Q: What does r2SCAN+rVV10 give for the reaction O-H* + MoO2(acac)2 → O-MoO2(acac)* + Hacac (MoO2(acac)2 = bis(acetylacetonato)dioxomolybdenum) at a full inhibitor layer of acetic acid (bound by AcOH + OH* → C2H3O2* + H2O; 5.4 per nm²), less one molecule per cell, on OH-terminated amorphous Al2O3 (7.2 OH nm⁻²) (supercell area of 1.11 nm²) (remark: one patch of a glass that a learned potential made; the inhibitors move aside, over an unknown barrier; the reference layer relaxed to a lower form; the slab has a lower form)?
A: The reacting H-O distance at the transition state (shorter of two) is 1.05 Å, the reacting H-O distance at the transition state (longer of two) is 1.49 Å, the reacting Mo-O distance at the transition state (shortest of 3) is 2.25 Å and the reacting Mo-O distance at the transition state (longest of 3) is 2.88 Å.

Q: What does transition-state theory on r2SCAN+rVV10 give for the reaction O-H* + HfCl4 → O-HfCl3* + HCl at a full inhibitor layer of methanethiol (bound by MeSH + OH* → CH3S* + H2O; 3.3 per nm²), less one molecule per cell, on amorphous HfO2 with 6.7 OH per nm² (1.19 nm² cell, gas at 10 Pa) (remark: not checked against measurements; from a constrained structure, not a true saddle; one patch of a glass that a learned potential made; with estimated vibrations)?
A: The log10 of the net rate per site in s⁻¹, ignoring competing reactions (150 °C) is 1.2, the log10 of the net rate per site in s⁻¹, ignoring competing reactions (250 °C) is 3.3 and the log10 of the net rate per site in s⁻¹, ignoring competing reactions (350 °C) is 3.7.

Q: What does rev-vdW-DF2//r2SCAN+rVV10 give for the reaction [C6H13S]* + Mo(CO)6 → [C6H13S]Mo(CO)5* + CO at a full inhibitor layer of hexanethiol (bound by HexSH → C6H13S* + ½ H2; 5.9 per nm²) on clean Mo(110) surface (supercell area of 1.54 nm²) (remark: not checked against measurements; the top may be a constrained point on the way into the layer)?
A: The transition-state energy (relative to the separated reactants) is 5.84 eV.

Task: estimate the transition-state theory on r2SCAN+rVV10 result for HfCl4 adsorbed on a full inhibitor layer of phenylphosphonic acid (bound by PhPO3H2 + OH* → PC6H6O3* + H2O; 3.4 per nm²) on OH-terminated amorphous SiO2 (4.1 OH nm⁻²) (supercell area of 1.45 nm²) (remark: not checked against measurements; one patch of a glass that a learned potential made; the slab has a lower form; with estimated vibrations).
Answer: Arrhenius activation energy of molecular desorption (250 °C) 1.54 eV, log10 of the prefactor of molecular desorption in s⁻¹ (250 °C) 18.0, log10 of the rate constant of molecular desorption in s⁻¹ (150 °C) -0.3, log10 of the rate constant of molecular desorption in s⁻¹ (250 °C) 3.2 and log10 of the rate constant of molecular desorption in s⁻¹ (350 °C) 5.5

Q: What does HSE06-D3(BJ)//r2SCAN+rVV10 give for the reaction MoO2Br* + H2 → (MoO2Br·H2)* (with its H-H bond parted) on MoO2Br2-reacted amorphous MoO3 (4.1 OH/nm², molybdenum native-oxide model), i.e. after O-H* + MoO2Br2 → O-MoO2Br* + HBr (supercell area of 1.46 nm²) (remark: not checked against measurements; one patch of a glass that a learned potential made; the path was followed in a higher electronic state; the precursor's own reaction is doubtful)?
A: The reaction energy (from the separated reactants to the adsorbed products) is -1.23 eV.

Q: What does transition-state theory on optB88-vdW//r2SCAN+rVV10 give for the reaction Mo(cht)(CO)3 → C10H7MoO3* + H* (by C-H scission, on the surface's metal atoms; Mo(cht)(CO)3 = tricarbonyl(cycloheptatriene)molybdenum) at a full inhibitor layer of pyridine (bound by pyridine → C5H4N* + ½ H2; 4.5 per nm²), less one molecule per cell, on clean TiN(100) surface (at a gas pressure of 10 Pa, in a 1.78 nm² simulation cell) (remark: not checked against measurements; its electronic state is in doubt; with estimated vibrations)?
A: The log10 of the rate constant of the reaction from the adsorbed state in s⁻¹ (250 °C) is -10.5.

Task: estimate the r2SCAN+rVV10 result for the reaction [C3H7O]* + Ru(EtCp)2 → EtCp* + [C3H7O]Ru(EtCp) (Ru(EtCp)2 = bis(ethylcyclopentadienyl)ruthenium) at a full inhibitor layer of isopropanol (bound by iPrOH → C3H7O* + ½ H2; 3.4 per nm²) on clean Cu(111) surface (supercell area of 1.48 nm²) (remark: not checked against measurements; a lower path may exist; an inhibitor lifts off the surface, over an unknown barrier; from a constrained structure, not a true saddle; includes a rearrangement of the surface; the products lie above the transition state; the top may be a constrained point on the way into the layer).
Answer: transition-state energy (relative to the separated reactants) 1.90 eV

Task: estimate the r2SCAN+rVV10 result for a full inhibitor layer of aniline (bound by aniline → C6H6N* + ½ H2) on bare Rh(111) (0.99 nm² cell, 3.0 molecules per nm²) (remark: this method missed its lab check on layers' densities and losses).
Answer: mean reaction energy per molecule -1.52 eV

Task: estimate the r2SCAN+rVV10 result for the reaction Hf(NMe2)4 → C8H23HfN4* + H* (by C-H scission; Hf(NMe2)4 = tetrakis(dimethylamido)hafnium) at a full inhibitor layer of acetic acid (bound by AcOH → C2H3O2* + ½ H2; 7.2 per nm²), less one molecule per cell, on clean Pt(111) surface (supercell area of 1.67 nm²) (remark: not checked against measurements; from a constrained structure, not a true saddle).
Answer: transition-state energy (relative to the separated reactants) 0.19 eV, activation barrier (from the adsorbed state) 1.41 eV and shift of the transition-state energy by the inhibitor (inhibited less uninhibited surface, each at its best site) 3.71 eV

Q: What does r2SCAN+rVV10 give for the reaction [C4H7O]* + MoO2Cl2 → Cl* + [C4H7O]MoO2Cl* at a full inhibitor layer of butanal (bound by butanal → C4H7O* + ½ H2; 6.1 per nm²), less one molecule per cell, on clean Co(0001) surface (supercell area of 1.47 nm²) (remark: not checked against measurements; the reference layer relaxed to a lower form)?
A: The reaction energy (from the separated reactants to the adsorbed products) is -1.14 eV.

Task: estimate the transition-state theory on optB88-vdW//r2SCAN+rVV10 result for tetrakis(dimethylamido)hafnium adsorbed on a full inhibitor layer of octylphosphonic acid (bound by OctPO3H2 + NH2* → PC8H18O3* + NH3; 4.3 per nm²) on a-Si3N4 with an areal density of 4.3 per nm² for NH2 and 4.3 per nm² for NH (supercell area of 1.16 nm²) (remark: not checked against measurements; one patch of a glass that a learned potential made; the slab has a lower form; with estimated vibrations).
Answer: log10 of the rate constant of molecular desorption in s⁻¹ (150 °C) 10.2, log10 of the rate constant of molecular desorption in s⁻¹ (250 °C) 11.9 and log10 of the rate constant of molecular desorption in s⁻¹ (350 °C) 13.0

Q: What does r2SCAN+rVV10 give for the reaction C6H18NSi2* → CH2* + C5H16NSi2* at a full inhibitor layer of hexamethyldisilazane (bound by SiMe3(NHSiMe3) → Si2C6H18N* + ½ H2; 2.0 per nm²) on clean W(110) surface (supercell area of 1.48 nm²) (remark: this method missed its lab check on layers' densities and losses; some of the layer's molecules broke further as it was packed)?
A: The activation barrier is 0.12 eV.

Q: What does transition-state theory on HSE06-D3(BJ)//r2SCAN+rVV10 give for tricarbonyl(trimethylenemethane)ruthenium adsorbed on Si(110), with one H on each top Si atom (1.25 nm² cell, gas at 10 Pa) (remark: not checked against measurements)?
A: The log10 of the equilibrium fractional coverage by the intact molecule, ignoring reactions (250 °C) is -9.3.

Task: estimate the transition-state theory on optB88-vdW//r2SCAN+rVV10 (no better than guessing on published processes) result for the initial uptake of Mo(CO)6 with no inhibitor on clean Mo(110) compared with amorphous HfO2 with an OH density of 6.7 nm⁻² (precursor gas at 10 Pa) (remark: r2SCAN+rVV10 missed its lab check on sticking probabilities; first steps on ideal surfaces, not a film's selectivity; one patch of a glass that a learned potential made; this approach missed its lab check on selectivity; uptake on Mo(110) may be too high).
Answer: log10 of the uptake rate on Mo(110) over that on HfO2 (150 °C) 8.3, log10 of the uptake rate on Mo(110) over that on HfO2 (250 °C) 7.5 and log10 of the uptake rate on Mo(110) over that on HfO2 (350 °C) 6.9

Q: What does transition-state theory on rev-vdW-DF2//r2SCAN+rVV10 give for the reaction [C5H7O2]* + HfCp2Me2 → Me* + [C5H7O2]Hf(C5H5)2Me* (HfCp2Me2 = bis(cyclopentadienyl)dimethylhafnium) at a full inhibitor layer of acetylacetone (enol) (bound by Hacac → C5H7O2* + ½ H2; 2.5 per nm²), less one molecule per cell, on clean Ru(0001) surface (at a gas pressure of 10 Pa, in a 1.57 nm² simulation cell) (remark: not checked against measurements; from a constrained structure, not a true saddle; with estimated vibrations)?
A: The log10 of the rate constant of the reaction from the adsorbed state in s⁻¹ (250 °C) is 5.4.

Task: estimate the transition-state theory on optB88-vdW//r2SCAN+rVV10 result for tetrakis(dimethylamido)hafnium adsorbed on a full inhibitor layer of (dimethylamino)trimethylsilane (bound by SiMe3(NMe2) + H* → SiC3H9* + C2H7N; 2.3 per nm²), less one molecule per cell, on hydroxylated rutile SnO2(110), with 4.7 terminal OH and 4.7 bridging OH per nm² (1.29 nm² cell) (remark: not checked against measurements; sensitive to the slab's thickness; with estimated vibrations).
Answer: Arrhenius activation energy of molecular desorption (250 °C) 1.32 eV, log10 of the rate constant of molecular desorption in s⁻¹ (150 °C) 3.4, log10 of the rate constant of molecular desorption in s⁻¹ (250 °C) 6.4 and log10 of the rate constant of molecular desorption in s⁻¹ (350 °C) 8.4

Task: estimate the transition-state theory on HSE06-D3(BJ)//r2SCAN+rVV10 result for the reaction O-[C6H11]* + Hf(NMe2)4 → O-Hf(NMe2)3* + [C6H11]NMe2* (Hf(NMe2)4 = tetrakis(dimethylamido)hafnium) at a full inhibitor layer of 3-hexyne (bound by hexyne + H* → C6H11*; 2.8 per nm²) on wurtzite CoO(0001) with 5.7 bridging OH per nm² (a model of cobalt's native oxide) (1.40 nm² cell, gas at 10 Pa) (remark: not checked against measurements; from a constrained structure, not a true saddle; other bonds change too; with estimated vibrations).
Answer: Arrhenius activation energy of the reaction from the adsorbed state (250 °C) 4.17 eV, log10 of the rate constant of the reaction from the adsorbed state in s⁻¹ (250 °C) -30.3 and log10 of the reaction probability per collision (250 °C) -44.7

Q: What does r2SCAN+rVV10 give for the reaction MoO2Cl2 → MoO2Cl* + Cl* at a full inhibitor layer of (dimethylamino)trimethylsilane (bound by SiMe3(NMe2) + H* → SiC3H9* + C2H7N; 2.8 per nm²) on OH-terminated wurtzite ZnO(0001) with a bridging hydroxyl density of 5.6 nm⁻² (supercell area of 1.44 nm²) (remark: the polar slab has an unscreened field)?
A: The reacting Mo-O distance at the transition state is 1.89 Å, the reacting Cl-Zn distance at the transition state is 2.45 Å, the reacting Mo-Cl distance at the transition state is 2.96 Å and the reacting O-Zn distance at the transition state is 2.56 Å.

Q: What does transition-state theory on rev-vdW-DF2//r2SCAN+rVV10 give for the reaction HfCl4 → HfCl4* (between the inhibitors) at a full inhibitor layer of 3-hexyne (bound by hexyne + H* → C6H11*; 2.8 per nm²) on Cu2O(100) with bridging OH at an areal density of 5.6/nm², standing in for copper's native oxide (at a gas pressure of 10 Pa, in a 1.43 nm² simulation cell) (remark: not checked against measurements; a lower path may exist; from a constrained structure, not a true saddle; the top may be a constrained point on the way into the layer; with estimated vibrations)?
A: The log10 of the rate constant of the reaction from the adsorbed state in s⁻¹ (250 °C) is 3.0.

Q: What does r2SCAN+rVV10 give for bis(ethylcyclopentadienyl)ruthenium adsorbed on clean Ir(111) surface (supercell area of 1.02 nm²) (remark: crowded by its periodic images; the adsorbed molecule has a nearly broken bond)?
A: The molecular adsorption energy (negative if bound) is -2.97 eV.

Task: estimate the transition-state theory on optB88-vdW//r2SCAN+rVV10 result for MoF6 adsorbed on bare NiAl(110) (0.92 nm² cell) (remark: not checked against measurements; the adsorbed molecule has a nearly broken bond).
Answer: Arrhenius activation energy of molecular desorption (250 °C) 2.76 eV, log10 of the rate constant of molecular desorption in s⁻¹ (150 °C) -15.8, log10 of the rate constant of molecular desorption in s⁻¹ (250 °C) -9.5, log10 of the rate constant of molecular desorption in s⁻¹ (350 °C) -5.3 and log10 of the rate constant of molecular desorption in s⁻¹ (450 °C) -2.2

Q: What does r2SCAN+rVV10 give for the reaction Si-H* + Hf(MeCp)2Me(OMe) → Si-Hf(MeCp)2(OMe)* + CH4 (Hf(MeCp)2Me(OMe) = methoxo(methyl)bis(methylcyclopentadienyl)hafnium) on (0001) face of 4H-SiC with a single hydrogen atom on every outermost silicon (supercell area of 0.98 nm²) (remark: this method missed its lab check on barriers; a lower path may exist; on the hexagonally stacked one of this polytype's two terraces)?
A: The activation barrier (from the adsorbed state) is 2.31 eV and the transition-state energy (relative to the separated reactants) is 1.70 eV.

Task: estimate the rev-vdW-DF2//r2SCAN+rVV10 result for MoOCl4 adsorbed on bare cubic TaN(100), distorted (1.54 nm² cell) (remark: not checked against measurements; a bond of the adsorbed molecule is much longer than in the gas; a structure isn't fully relaxed; its electronic state is in doubt; the ideal slab's distortion is peculiar to this cell).
Answer: molecular adsorption energy (negative if bound) -6.73 eV

Task: estimate the optB88-vdW//r2SCAN+rVV10 result for MoCl5 adsorbed on a full inhibitor layer of ethanol (bound by EtOH → C2H5O* + H*; 5.1 per nm²), less one molecule per cell, on bare C54-TiSi2(001) (1.57 nm² cell) (remark: not checked against measurements; the slab has a lower form).
Answer: molecular adsorption energy (negative if bound) -2.50 eV